[PBEsol (partly with r²SCAN force constants) + T-matrix and Boltzmann transport] wurtzite AlN (P63mc), Li on Al's site, neutral, 2 unpaired electrons, 1e20 defects/cm³ (remark: the same calculation in r2SCAN missed its lab check; leaves out scattering by the defect's spin or reorientation; the change in the bonds probably reaches beyond the atoms calculated; rough, as its electronic state depends on the k-points; sensitive to a small gap between the defect's levels): mean phonon-defect scattering rate from the force-constant change alone (2 THz) = 1.9 ns⁻¹, mean phonon-defect scattering rate from the force-constant change alone (3 THz) = 11 ns⁻¹, mean phonon-defect scattering rate from the force-constant change alone (4 THz) = 83 ns⁻¹, mean phonon-defect scattering rate from the force-constant change alone (6 THz) = 190 ns⁻¹, mean phonon-defect scattering rate from the force-constant change alone (8 THz) = 170 ns⁻¹, mean phonon-defect scattering rate from the force-constant change alone (12 THz) = 160 ns⁻¹
[r²SCAN + T-matrix and Boltzmann transport] 3C-SiC, I-on-C substitution, defects of charge +3 at 1 × 10²⁰ cm⁻³, no scattering by free electrons or holes (remark: this method missed its lab check on dopants that give free carriers; the defect's scattering is probably a little low): mean phonon-defect scattering rate from the force-constant change alone (2 THz) = 0.11 ns⁻¹, mean phonon-defect scattering rate from the force-constant change alone (3 THz) = 0.62 ns⁻¹, mean phonon-defect scattering rate from the force-constant change alone (4 THz) = 2.4 ns⁻¹, mean phonon-defect scattering rate from the force-constant change alone (6 THz) = 27 ns⁻¹, mean phonon-defect scattering rate from the force-constant change alone (8 THz) = 190 ns⁻¹, mean phonon-defect scattering rate from the force-constant change alone (12 THz) = 110 ns⁻¹
[r²SCAN + T-matrix and Boltzmann transport] InP, Li interstitial, defects of charge +1 at 1 × 10²⁰ cm⁻³, no scattering by free electrons or holes (remark: this method missed its lab check on dopants that give free carriers; the defect's scattering is probably a little low): mean phonon-defect scattering rate from the force-constant change alone (0.5 THz) = 0.011 ns⁻¹, mean phonon-defect scattering rate from the force-constant change alone (1 THz) = 0.32 ns⁻¹, mean phonon-defect scattering rate from the force-constant change alone (1.5 THz) = 4.1 ns⁻¹, mean phonon-defect scattering rate from the force-constant change alone (2 THz) = 31 ns⁻¹, mean phonon-defect scattering rate from the force-constant change alone (3 THz) = 42 ns⁻¹
[r²SCAN + T-matrix and Boltzmann transport] beta-Ga2O3 (C2/m), Ge on Ga's site, tetrahedral Ga site, charge +1, no free-carrier scattering, 1e20 defects/cm³ (remark: this method missed its lab check on dopants that give free carriers; the defect's scattering is probably a little low): mean phonon-defect scattering rate from the force-constant change alone (1.5 THz) = 0.18 ns⁻¹, mean phonon-defect scattering rate from the force-constant change alone (2 THz) = 1.1 ns⁻¹, mean phonon-defect scattering rate from the force-constant change alone (3 THz) = 5.4 ns⁻¹, mean phonon-defect scattering rate from the force-constant change alone (4 THz) = 20 ns⁻¹, mean phonon-defect scattering rate from the force-constant change alone (6 THz) = 19 ns⁻¹
[r²SCAN + T-matrix and Boltzmann transport] ZnInGaO4 (R3m, rhombohedral), H interstitial, modeled as ordered, q = +1 defects at 1E20/cm³, no phonon scattering by electrons or holes (remark: this method missed its lab check on dopants that give free carriers; the defect's scattering is probably a little low; the real, disordered material conducts heat much less well; rough, as an atom is too loosely held to be harmonic): mean phonon-defect scattering rate from the force-constant change alone (0.5 THz) = 0.078 ns⁻¹, mean phonon-defect scattering rate from the force-constant change alone (1 THz) = 1.2 ns⁻¹, mean phonon-defect scattering rate from the force-constant change alone (1.5 THz) = 9.8 ns⁻¹, mean phonon-defect scattering rate from the force-constant change alone (2 THz) = 56 ns⁻¹, mean phonon-defect scattering rate from the force-constant change alone (3 THz) = 73 ns⁻¹, mean phonon-defect scattering rate from the force-constant change alone (4 THz) = 61 ns⁻¹
[HSE06 (partly with r²SCAN force constants) + T-matrix and Boltzmann transport] sapphire (Al2O3), Y-on-Al substitution, charge state 0, 1×10²⁰ defects per cm³ (remark: the same calculation in r2SCAN missed its lab check): mean phonon-defect scattering rate from the force-constant change alone (2 THz) = 0.64 ns⁻¹, mean phonon-defect scattering rate from the force-constant change alone (3 THz) = 3.8 ns⁻¹, mean phonon-defect scattering rate from the force-constant change alone (4 THz) = 17 ns⁻¹, mean phonon-defect scattering rate from the force-constant change alone (6 THz) = 150 ns⁻¹, mean phonon-defect scattering rate from the force-constant change alone (8 THz) = 130 ns⁻¹, mean phonon-defect scattering rate from the force-constant change alone (12 THz) = 150 ns⁻¹
[HSE06 (partly with r²SCAN force constants) + T-matrix and Boltzmann transport] Si, Ti interstitial, defect density 1e20 cm-3, +1 charge state, 3 unpaired spins, electron-phonon scattering not included (remark: the same calculation in r2SCAN missed its lab check on dopants that give free carriers; leaves out scattering by the defect's spin or reorientation): mean phonon-defect scattering rate from the force-constant change alone (1 THz) = 0.023 ns⁻¹, mean phonon-defect scattering rate from the force-constant change alone (1.5 THz) = 0.13 ns⁻¹, mean phonon-defect scattering rate from the force-constant change alone (2 THz) = 0.47 ns⁻¹, mean phonon-defect scattering rate from the force-constant change alone (3 THz) = 4.9 ns⁻¹, mean phonon-defect scattering rate from the force-constant change alone (4 THz) = 56 ns⁻¹, mean phonon-defect scattering rate from the force-constant change alone (6 THz) = 140 ns⁻¹
[PBEsol (partly with r²SCAN force constants) + T-matrix and Boltzmann transport] ZnO, Ti-on-Zn substitution, defects of charge +2 at 1 × 10²⁰ cm⁻³, no scattering by free electrons or holes (remark: the same calculation in r2SCAN missed its lab check on dopants that give free carriers; the defect's scattering is probably a little low; the longest shear waves are probably too slow): mean phonon-defect scattering rate from the force-constant change alone (0.5 THz) = 0.030 ns⁻¹, mean phonon-defect scattering rate from the force-constant change alone (1 THz) = 0.32 ns⁻¹
[r²SCAN + T-matrix and Boltzmann transport] cubic diamond (C), Er substitutional, defects of charge -1 at 1 × 10²⁰ cm⁻³, no scattering by free electrons or holes (remark: this method missed its lab check on dopants that give free carriers): mean phonon-defect scattering rate from the force-constant change alone (4 THz) = 6.2 ns⁻¹, mean phonon-defect scattering rate from the force-constant change alone (6 THz) = 94 ns⁻¹, mean phonon-defect scattering rate from the force-constant change alone (8 THz) = 900 ns⁻¹, mean phonon-defect scattering rate from the force-constant change alone (12 THz) = 120 ns⁻¹, mean phonon-defect scattering rate from the force-constant change alone (16 THz) = 180 ns⁻¹, mean phonon-defect scattering rate from the force-constant change alone (24 THz) = 140 ns⁻¹